Computed values

orthorhombic PdCuAg5Au (space group Fmm2) by DFT-r2SCAN → E_mix (ref. PdCuAu6 and PdCuAg6, both I4/mmm) -19.48 meV per atom